First-principles data

SiO₂ on strained Si₀.₇₅Ge₀.₂₅(001) lattice-matched in plane to Si, O dangling bond (backed by one Si) (charge -1; 5.5 Å into the amorphous SiO2 from the interface; nearest its centre are O at 0.0 Å, Si at 1.5 Å and O at 2.7 Å) in a stack by PBEsol on HSE06 geometries (remark: atoms' shifts narrowly missed their lab check; one small model of the interface; the alloy is an ordered stand-in) => defect-induced O 1s BE shift in the initial-state approximation (one atom, 0.0 Å from the defect center) -4.05 eV, defect-induced Si 2p BE shift in the initial-state approximation (one atom, 1.5 Å from the defect center) -2.50 eV, mean initial-state O 1s core-electron binding energy shift (ΔCEBE) induced by the defect on 2 atoms lying 2.7 Å from its centre, the lower in value of 2 classes at that radius -1.48 eV, defect-induced ΔEB(O 1s) (initial state, one atom 2.7 Å from the defect center, higher of 2 distinct values there) -1.36 eV, defect-induced O 1s BE shift in the initial-state approximation (one atom, 3.0 Å from the defect center) -1.26 eV, defect-induced initial-state O 1s binding-energy shift for one atom 3.1 Å from the defect center (lower-valued of 2 site types at that distance) -1.04 eV
bare Mo(110) surface, reaction MoO2Cl2 → MoO2Cl* + Cl* at a full inhibitor layer of 2,2,6,6-tetramethyl-3,5-heptanedione (enol) (bound by Hthd → C11H19O2* + ½ H2; 1.3 per nm²), less one molecule per cell,, cell footprint 1.54 nm², gas pressure set to 10 Pa by transition-state theory on optB88-vdW//r²SCAN+rVV10 (remark: not checked against measurements; an upper limit; with estimated vibrations) => log10 of the reactive sticking coefficient at 400 °C 0.0
non-crystalline SiO₂ with 4.1 surface OH groups per square nanometer, reaction CHO2* + H2O → HCOOH + OH* at a full inhibitor layer of HCOOH (bound by HCOOH + OH* → CHO2* + H2O; 4.1 per nm²), cell footprint 1.45 nm², gas pressure set to 10 Pa by transition-state theory on optB88-vdW//r²SCAN+rVV10 (remark: r2SCAN+rVV10 missed its lab check on layers' densities and losses; one patch of a glass that a learned potential made; the reference surface relaxed to a lower form; the slab has a lower form) => Arrhenius activation energy Ea with the adsorbed state as initial state, T = 250 °C 0.38 eV, log10 k_fwd (k_fwd in s⁻¹, adsorbed reactant) at 250 °C 6.7, log10 of the back-reaction rate constant in s⁻¹ at 250 °C 5.8, Arrhenius desorption energy E_des of the gaseous product, T = 250 °C 0.45 eV, base-10 logarithm of the product desorption rate constant in s⁻¹ at 250 °C 11.8, log10 of the reactive sticking coefficient at 250 °C -3.7
gas-phase oxidative addition WCp2 + H2O → WHCp2(OH) by transition-state theory with Eckart tunneling on ωB97M-V//ωB97X-D3(BJ) (remark: this method missed its lab check on rates; needs a change of spin, so may be far slower; may be far slower at low pressure; strong spin-orbit coupling is left out) => log₁₀ reaction probability per collision (100 °C, singlet surface, high-pressure limit) -9.4, log₁₀ reaction probability per collision (200 °C, singlet surface, high-pressure limit) -8.5, log₁₀ reaction probability per collision (300 °C, singlet surface, high-pressure limit) -7.9, log₁₀ reaction probability per collision (400 °C, singlet surface, high-pressure limit) -7.4
the reaction Rh(C2H4)2(Cp)* + H* → Rh(C2H4)2* + CpH* on Rh(211) by harmonic transition-state theory on optB88-vdW//rev-vdW-DF2 (remark: the same calculation in rev-vdW-DF2 missed its lab check on barriers; a pose with a barely broken bond is lower; only an estimate, as no saddle converged) => log10 kb (s⁻¹ per site, unit coverages) at 300 °C -5.2
free-standing (110) film of 12 cation layers cut from zinc blende (F-43m) AlN, 4.4 x 4.4 x 4.4 Å reference cell for hkl, uncovered surfaces by r²SCAN+rVV10 (remark: not checked against measurements) => mean cation Bader charge QB in cation layer 1 from the surface, averaged over the upper and lower faces 2.35 e, mean cation Bader charge QB in cation layer 2 from the surface, averaged over the upper and lower faces 2.41 e, mean cation Bader charge QB in cation layer 3 from the surface, averaged over the upper and lower faces 2.40 e, mean cation Bader charge QB in cation layer 4 from the surface, averaged over the upper and lower faces 2.41 e, mean cation Bader charge QB in cation layer 5 from the surface, averaged over the upper and lower faces 2.41 e, mean cation Bader charge QB in cation layer 6 from the surface, averaged over the upper and lower faces 2.41 e
amorphous InGaZnO₄ cooled from the melt at 270 K/ps, Ga atom (bonded to 4 O at 1.83 to 1.86 Å), undefected host, quenched structure no. 1 by HSE06 on r²SCAN geometries (remark: such values missed their lab check; a learned potential made the glass) => ⁷¹Ga quadrupolar coupling constant C_Q 16.3 MHz
substrate-free Hf₀.₅Zr₀.₅O₂ film with a thickness of 6 cation layers, cut parallel to the (010) plane of the polar Pca21 crystal, polar axis: c, cation order: alternating Hf/Zr planes, biaxial strain: +3%, adsorbates: none by r²SCAN on r²SCAN+rVV10 geometries (remark: not checked against measurements) => E_surf (mean of both faces, relative to the equally strained crystal) 1.81 J/m^2, total energy minus that of the strain-free bulk P21/c structure 641.5 meV per cation, bulk energy change from the unstrained monoclinic (P21/c) phase to the parent crystal at the slab's strain 110.7 meV per cation, magnitude of the vacuum potential step across the slab 0.00 eV
CHC(CH)N(a) → CHCCH(a) + N(a) on the Si-terminated (111) face of CoSi₂ by harmonic transition-state theory on optB88-vdW//rev-vdW-DF2 (remark: the same calculation in rev-vdW-DF2 missed its lab check on barriers; the surface itself rearranges; a much lower path may exist) => lg(k_fwd/s⁻¹) at 200 °C -3.1, lg(k_fwd/s⁻¹) at 300 °C -0.2, lg(k_fwd/s⁻¹) at 400 °C 1.9, log10 kb (s⁻¹ per site, unit coverages) at 300 °C 7.6
one Hf atom on a free-standing graphene monolayer with a divacancy and 4 substitutional O at its rim by rev-vdW-DF2 on r²SCAN+rVV10 geometries (remark: the same calculation in r2SCAN+rVV10 missed its lab check; a lower state that displaces an atom of the sheet isn't counted) => adsorption energy at the most stable site, relative to the isolated atom (positive = bound) 5.66 eV, energy of the lowest-energy site referenced to the adatom on the pristine sheet -4.04 eV
Al₆Re in #63, vacancy-mediated Al self-diffusion jump, 2.51 Å hop between equivalent Al(8f) sites, fractional vector (0, -0.26, -0.2) by LAK + a wind-force scattering model (remark: the same calculation in r2SCAN missed its lab check; the calculated sign isn't robust; its sign is often wrong in transition metals) => electron-wind coefficient K = Z*_wind ρ for current along the jump (negative for a push along the electron flow) -8 micro-ohm cm
gaseous S(OH)(OEt), name: ethoxo(hydroxo)sulfur by r²SCAN-D4//ωB97X-D3(BJ) (remark: not checked against measurements) => first vertical ionization energy 8.61 eV, adiabatic IP 8.04 eV, EA (adiabatic, to the rearranged anion) 1.30 eV, vertical detachment energy of the rearranged anion 1.96 eV
gas-phase ligand exchange Rh(acac)(cod) + Zn(C2H5)2 → Rh(C2H5)(cod) + Zn(C2H5)(acac), acac: acetylacetonate, cod: 1,5-cyclooctadiene by ωB97M-V//ωB97X-D3(BJ) (remark: not checked against measurements; the saddle lies below the separated products; part of the path wasn't followed, so the barrier may be higher) => singlet TS enthalpy at 298 K with respect to the isolated reactants 11.7 kJ mol⁻¹
chlorinated m-HfO₂(1̄11) with 2.3 terminal and 6.9 bridging Cl per nm², etch step *HfCl3 + *O + HF(g) + H2O(g) → *HfCl3-F + *O-H + H2O(g) (HF splitting its H-F bond over HfCl3 and O, with H2O as the proton's relay), simulation cell with a 1.31 nm² cross-section parallel to the surface by r²SCAN+rVV10 (remark: includes the strain of a crowded layer) => bond distance of the new Hf–F bond in the final state 1.94 angstrom, bond distance of the new O–H bond in the final state 1.00 angstrom
germanium (Ge) in #227, stretched along [100] with all other stress components relaxed to a constant 2 GPa hydrostatic tension, stress and strain in excess of their hydrostatic values by DFT-PBEsol (remark: not checked against measurements) => ideal tensile strength (first maximum of the true stress) 14.1 GPa, engineering strain corresponding to the ideal tensile strength 25 %
Be-doped rock-salt MgO (2 Be replacing Mg in 16 formula units), single SQS realization, lattice and atoms fully relaxed at zero pressure, Cm, axes apc ≤ bpc ≤ cpc by DFT-PBEsol (remark: the same calculation in PBEsol on the r2SCAN+rVV10 structure missed its lab check) => ε∞,aa 3.20, clamped-ion permittivity along the b axis 3.20, high-frequency dielectric constant along c 3.22
3C-SiC in F-43m, interstitial H, charge +1, no free-carrier scattering, 1e20 defects/cm³ by r²SCAN + T-matrix and Boltzmann transport (remark: this method missed its lab check on dopants that give free carriers; the defect's scattering is probably a little low; rough, as an atom is too loosely held to be harmonic; its structure depends on the supercell's size) => mean inverse phonon lifetime at 2 THz from defect-induced force-constant changes alone 35 ns⁻¹, mean inverse phonon lifetime at 3 THz from defect-induced force-constant changes alone 95 ns⁻¹, mean inverse phonon lifetime at 4 THz from defect-induced force-constant changes alone 27 ns⁻¹, mean inverse phonon lifetime at 6 THz from defect-induced force-constant changes alone 110 ns⁻¹, mean inverse phonon lifetime at 8 THz from defect-induced force-constant changes alone 37 ns⁻¹, mean inverse phonon lifetime at 12 THz from defect-induced force-constant changes alone 63 ns⁻¹
lanthanum-doped Hf₀.₅Zr₀.₅O₂, monoclinic P21/c polymorph, 6.25% cation-site substitution, 1.56% of O sites vacant as compensation, on a (001) polar-phase template at -2% epitaxial strain, in its own energetically favored orientation, one Hf₁₅Zr₁₅La₂O₆₃ quasirandom configuration by DFT-PBEsol (remark: not checked against measurements) => direction-averaged clamped-strain static permittivity 19.2, out-of-plane static permittivity at fixed strain, long axis along the film normal and twofold axis in plane 16.7, average high-frequency dielectric constant ε∞ 5.16, lowest principal static κ at fixed strain 16.4, intermediate principal clamped static permittivity ε^S 20.2, highest principal static relative permittivity at constant strain 21.1
amorphous Al2O3 with 7.2 OH per nm², MoO2Cl2 adsorbed on a full inhibitor layer of 1-octanethiol (bound by OctSH + OH* → C8H17S* + H2O; 4.5 per nm²), less one molecule per cell,, 1.11 nm² cell by rev-vdW-DF2//r²SCAN+rVV10 (remark: not checked against measurements; includes a rearrangement of the surface; one patch of a glass that a learned potential made; the slab has a lower form) => molecular E_ads, negative for exothermic adsorption -0.72 eV
amorphous indium zinc oxide with an atomic In:Zn ratio of 2:1, In atom (neighbours O at 2.08, 2.10, 2.10, 2.14 and 2.33 Å; nearest metal Zn at 3.13 Å; 2.52 Å from the defect) at an O vacancy (charge +1; the missing O was bonded to 4 In; nearest metals In at 1.7 Å, In at 2.4 Å, In at 2.5 Å, In at 2.8 Å and Zn at 3.6 Å) by DFT-r2SCAN (remark: a learned potential made the glass; it may ionize in a larger cell; this form is never the stable one in HSE06) => s-projected atomic spin population (PAW sphere) 0.002 electrons, p component of the local spin magnetization in the PAW sphere 0.000 electrons, d spin density integrated over the atom's PAW sphere 0.001 electrons
the reaction SiICH2CHCH2* → SiCH2CHCH2* + I* on Ni/Si-terminated NiSi(111) by rev-vdW-DF2 (remark: the saddle has no imaginary mode on a rigid slab; the surface itself rearranges) => stretched Si-I bond length in the TS geometry (bond breaking) 2.67 angstrom, q_ads(TS), net Bader charge -1.14 e, ZPE correction to Ea,fwd -0.01 eV
bare W(110) surface, reaction HfCl4 → HfCl3* + Cl* at a full inhibitor layer of butanoic acid (bound by nPrCOOH → C4H7O* + O* + ½ H2; 4.0 per nm²), less one molecule per cell,, cell footprint 1.48 nm² by r²SCAN+rVV10 (remark: not checked against measurements; the inhibitors move aside, over an unknown barrier) => energy of the adsorbed products relative to the separated reactants -2.45 eV
zirconium nitride (ZrN) in #225, Ni diffusion via vacancies, substitutional on the Zr site, paired with V_Zr by DFT-r2SCAN => QTAIM (Bader) net atomic charge of Ni at the saddle point 0.28 e, Ni magnetic moment at the saddle point 0.0 μ_B, transition-state relaxation volume 1.1 Å3, nearest nickel-nitrogen distance at the transition state 1.96 angstrom
pristine Ru(0001), O atom (bonded to H and C) of intact adsorbed tBuCOOH, at a coverage of 0.99/nm² by RPBE ΔSCF on r²SCAN+rVV10 geometries (remark: not checked against measurements) => core-level O 1s binding-energy shift (relative to O bonded to H and C in gaseous tBuCOOH, after adding the adsorbate-free surface's work function) -1.74 eV
the gas-phase ligand exchange Ta(CH3)3Cl2 + Si2H6 → TaH(CH3)3Cl + SiH3SiH2Cl by transition-state theory with Eckart tunneling on PBE0-D3(BJ)//ωB97X-D3(BJ) (remark: not checked against measurements) => log10 of the high-pressure-limit rate constant (cm³ molecule⁻¹ s⁻¹) at 100 °C -28.9, log10 of the high-pressure-limit rate constant (cm³ molecule⁻¹ s⁻¹) at 200 °C -25.9, log10 of the high-pressure-limit rate constant (cm³ molecule⁻¹ s⁻¹) at 300 °C -23.8, log10 of the high-pressure-limit rate constant (cm³ molecule⁻¹ s⁻¹) at 400 °C -22.4
loss of one Ti atom from Ti(SH) to give SH in the gas phase by ωB97M-V//ωB97X-D3(BJ) (remark: not checked against measurements; a ground state's spin is unsure) => BDE(0 K) 3.08 eV
As substituting for Si at the coincidence interface of tetragonal WSi₂(110) with Ti-terminated TiN(111), most open Si site substituted (one solute per 0.71 nm²), 4:9 commensurate cells, misorientation 0.2°, TiN strains 1.2% and 0.4% by DFT-r2SCAN (remark: not checked against measurements; an idealized interface, with no sites tried inside the TiN) => solute segregation energy, referenced to a substitutional site in bulk WSi₂ (negative values favour segregation) -0.51 eV
amorphous indium gallium zinc oxide with an atomic ratio of In:Ga:Zn = 2:1:2, Ga atom (neighbours O at 1.83, 1.88 and 1.89 Å; nearest metal Zn at 2.84 Å; 1.58 Å from the defect) with the most spin in its sphere at an O vacancy (charge +1; the missing O was bonded to 1 In and 2 Ga; nearest metals Ga at 1.6 Å, Ga at 2.0 Å, In at 2.5 Å, Zn at 3.4 Å and Zn at 3.5 Å) by LAK on r²SCAN geometries (remark: a learned potential made the glass; the structure isn't a minimum in HSE06; it may ionize in a larger cell; this form is never the stable one in HSE06) => s-projected atomic spin population (PAW sphere) 0.147 electrons, p component of the local spin magnetization in the PAW sphere 0.129 electrons, d spin density integrated over the atom's PAW sphere -0.001 electrons
otherwise hydrogen-covered silicon (001)-(2×1) surface with SB steps in the nonrebonded configuration, reaction Ge2H6(g) → Ge2H5* + H* (dissociative adsorption) at two neighbouring atoms of a step's edge (bare Si and bare Si), cell cross-section 4.73 nm² parallel to the surface by r²SCAN+rVV10 (remark: not checked against measurements) => adsorption energy before reaction, E(adsorbed) − E(separated) -0.33 eV, overall reaction energy, from the separated reactants to the product -2.61 eV
Ir(acac)(CO)2 adsorbed on Ir(111) precovered with 1.2 acac per nm², 1.61 nm² cell, acac: acetylacetonate by optB88-vdW//rev-vdW-DF2 (remark: the same calculation in rev-vdW-DF2 missed its lab check on clean surfaces) => adsorbate binding energy (negative = attractive) -2.86 eV, change in adsorption energy relative to the clean surface (positive = weaker binding) 0.14 eV
the reaction AlH(CH3)* → AlH* + CH3* on Al/Sc-terminated Al3Sc(111) by optB88-vdW//rev-vdW-DF2 (remark: the same calculation in rev-vdW-DF2 missed its lab check) => forward activation barrier from the adsorbed reactant 1.31 eV
the reactant complex of the gas-phase insertion TaF5 + SiF2 → Ta(SiF3)F4, singlet by ωB97M-V//ωB97X-D3(BJ) (remark: not checked against measurements) => H_rel (298 K, separated reactants as zero) -66.3 kJ mol⁻¹